Simulation summary

r²SCAN+rVV10, harmonic gives SbSe2 in C2/m, monoclinic a lowest zone-centre optical mode frequency calculated with r2SCAN (negative if imaginary) of 22 cm⁻¹, a highest Γ-point phonon frequency without LO-TO splitting (r2SCAN) of 261 cm⁻¹, a lowest phonon frequency at cell-doubling wave vectors from r2SCAN (negative values denote imaginary modes) of 12 cm⁻¹, a frequency of the most unstable phonon mode from r2SCAN (negative, or 0 if all modes are stable) of 0 cm⁻¹, a maximum phonon frequency (r2SCAN) of 261 cm⁻¹ and a phonon DOS centroid (r2SCAN) of 122 cm⁻¹.
r²SCAN+rVV10, harmonic gives stannite Cu2CdSiTe4 a lowest zone-centre optical mode frequency calculated with r2SCAN (negative if imaginary) of 42 cm⁻¹, a highest Γ-point phonon frequency without LO-TO splitting (r2SCAN) of 356 cm⁻¹, a lowest phonon frequency at cell-doubling wave vectors from r2SCAN (negative values denote imaginary modes) of 36 cm⁻¹, a frequency of the most unstable phonon mode from r2SCAN (negative, or 0 if all modes are stable) of 0 cm⁻¹, a maximum phonon frequency (r2SCAN) of 363 cm⁻¹ and a phonon DOS centroid (r2SCAN) of 141 cm⁻¹.
r²SCAN, harmonic predicts that Mn6FeZnN2 in P4/mmm, tetragonal has a lowest zone-centre optical mode frequency calculated with r2SCAN (negative if imaginary) of 136 cm⁻¹, a highest Γ-point phonon frequency without LO-TO splitting (r2SCAN) of 697 cm⁻¹, a lowest phonon frequency at cell-doubling wave vectors from r2SCAN (negative values denote imaginary modes) of 72 cm⁻¹, a frequency of the most unstable phonon mode from r2SCAN (negative, or 0 if all modes are stable) of 0 cm⁻¹, a maximum phonon frequency (r2SCAN) of 722 cm⁻¹ and a phonon DOS centroid (r2SCAN) of 267 cm⁻¹.
r²SCAN, harmonic predicts that Fe4Pt in I4/m, tetragonal has a lowest zone-centre optical mode frequency calculated with r2SCAN (negative if imaginary) of 150 cm⁻¹, a highest Γ-point phonon frequency without LO-TO splitting (r2SCAN) of 287 cm⁻¹, a lowest phonon frequency at cell-doubling wave vectors from r2SCAN (negative values denote imaginary modes) of 74 cm⁻¹, a frequency of the most unstable phonon mode from r2SCAN (negative, or 0 if all modes are stable) of 0 cm⁻¹, a maximum phonon frequency (r2SCAN) of 297 cm⁻¹ and a phonon DOS centroid (r2SCAN) of 201 cm⁻¹.
r²SCAN, harmonic gives magnesium nitride chloride (Mg2NCl) in R-3m, rhombohedral a lowest zone-centre optical mode frequency calculated with r2SCAN (negative if imaginary) of 90 cm⁻¹, a highest Γ-point phonon frequency without LO-TO splitting (r2SCAN) of 485 cm⁻¹, a lowest phonon frequency at cell-doubling wave vectors from r2SCAN (negative values denote imaginary modes) of 68 cm⁻¹, a frequency of the most unstable phonon mode from r2SCAN (negative, or 0 if all modes are stable) of 0 cm⁻¹, a maximum phonon frequency (r2SCAN) of 639 cm⁻¹ and a phonon DOS centroid (r2SCAN) of 308 cm⁻¹.